Computed values

Mn5O8 (space group C2/m, No. 12) was studied in r2SCAN (remark: without scattering by spins), where its lattice thermal conductivity along the a axis at 300 K from the Boltzmann transport equation with r2SCAN equals 9.59 W/(m K), its lattice contribution to the thermal conductivity along b at 300 K (Boltzmann transport, r2SCAN meta-GGA) equals 14.08 W/(m K), its κph ∥ c (300 K, BTE, r2SCAN) equals 14.70 W/(m K), its Tr(κL)/3 of the isotopically pure material at 300 K (BTE, r2SCAN functional) equals 12.42 W/(m K) and its r2SCAN Boltzmann-transport lattice thermal conductivity κl along the best-conducting direction at 300 K equals 14.78 W/(m K).

Within r2SCAN, Mn12Ru17 (space group I-43m, No. 217) is found to have a ΔHf of 0.05 eV atom⁻¹.

Ca4O9Ta2 (space group P-3c1, No. 165) was studied in HSE06, of the electrons alone, at long wavelengths, where its optical birefringence equals 0.029 and its refractive index equals 1.855.

Within r²SCAN+rVV10, S6ScY3 (space group R-3, No. 148) is found to have a r2SCAN Boltzmann-transport lattice thermal conductivity κl along the best-conducting direction at 300 K of 5.42 W/(m K).

Within r2SCAN, O3RaSi (space group R-3m, No. 166) is found to have a magnetic moment per atom of 0.00 Bohr magnetons per atom.

Within r2SCAN, RuSSe (space group P2_13, No. 198) is found to have a volume of 16.3 Å3/atom.

Within r²SCAN+rVV10 with independent particles and G0W0's gap, at 589 nm, In2Mn2O7 (space group Fd-3m, No. 227) (gap: G0W0, wavelength: 589, thickness: 30) is found to have a n at 589 nm (for ħω < direct Eg) of 2.66 and a birefringence Δn at 589 nm for a photon energy below the direct gap of 0.000.

FeGaMgO4 (space group P4_122, No. 91) was studied in r2SCAN, where its magnetic moment per atom equals 0.00 Bohr magnetons per atom.

Within PBEsol, Ca5GeSi2(112) (space group I4/mcm, No. 140) is found to have a work function φ of 2.39 eV.

Within r2SCAN, D019 Ir3W(20-21) is found to have a work function φ of 5.24 eV.

Mg2O3Zn (space group Immm, No. 71) was studied in HSE06, where its computed min. direct gap equals 5.38 eV.

Within r²SCAN+U, MnVO4 (space group Pnma) is found to have a magnetic moment per atom of 0.00 Bohr magnetons per atom.

Within r2SCAN, chalcopyrite As2CdSi is found to have a lattice thermal conductivity along the a axis at 300 K from the Boltzmann transport equation with r2SCAN of 7.97 W/(m K), a lattice contribution to the thermal conductivity along b at 300 K (Boltzmann transport, r2SCAN meta-GGA) of 7.97 W/(m K), a κph ∥ c (300 K, BTE, r2SCAN) of 7.13 W/(m K), a r2SCAN BTE mean free path Λ50 at 50% thermal conductivity accumulation at 300 K of 242.1 nm, a Tr(κL)/3 of the isotopically pure material at 300 K (BTE, r2SCAN functional) of 7.80 W/(m K) and a Γ_4ph/Γ_total of heat-carrying phonons at 300 K (r2SCAN, BTE) of 13.7 %.

chalcopyrite ZnGeP2 (space group I-42d) was studied in at 0 K, r²SCAN, where its maximum rij^S equals 3.01 pm/V, its clamped (n³r/ε)_max with ε along the field equals 8.47 pm/V and its maximum n³r (clamped) equals 103.1 pm/V.

BaCa2MgSi2O8 (space group P-3) was studied in r2SCAN, where its magnetic moment per atom equals 0.00 Bohr magnetons per atom.

Within r²SCAN, from the optical spectrum, LaGaSn (space group Cmcm) is found to have a Drude plasma frequency of 4.27 eV.

C3Nb2Y2 (space group C2/m, No. 12) was studied in r2SCAN, where its volume equals 15.7 Å3/atom.

O3TaZn(11-22) (space group P-31m, No. 162) was studied in r2SCAN, where its γ_surf equals 0.72 J m-2.

Sr3As4 (space group Fdd2) was studied in DD-RSH-CAM with spin-orbit coupling, where its computed band gap equals 1.22 eV.

Within Boltzmann equation in r²SCAN, GaMg2N4Sb (space group Pmn2_1, No. 31) is found to have a r2SCAN BTE coherent share of κ_lat at 300 K of 0.32 %, a r2SCAN Boltzmann-transport lattice thermal conductivity anisotropy (highest/lowest direction) at 300 K of 1.59, a lowest directional κL at 300 K (r2SCAN, phonon BTE) of 48.17 W/(m K), a mean relative phonon linewidth at 300 K (BTE, r2SCAN) of 0.43 %, an average lattice thermal conductivity at 300 K from the Boltzmann transport equation with r2SCAN of 62.74 W/(m K) and a r2SCAN orientationally averaged lattice thermal conductivity κ_lat for 20 nm grains at 300 K of 8.68 W/(m K).

Within r2SCAN, the (10-11) surface of Mg2HgO3 (space group P-3m1) is found to have a γ_surf of 0.81 J m-2.

Within r²SCAN+U, CdCu9O26Rb2V6 (space group Pm, No. 6) is found to have a volume of 12.4 Å3/atom.

In experiments on Bi2O6Pb (PbSb2O6 type, P-31m), the optical gap is 1.92 eV (diffuse reflectance). Bi2O6Pb (space group P4_2/mnm, No. 136) was studied in HSE06, where its computed band gap equals 0.00 eV.

Within r2SCAN, AgZn2AlS4 (space group I-42m) is found to have a r2SCAN Boltzmann-transport lattice thermal conductivity κl along the best-conducting direction at 300 K of 4.69 W/(m K).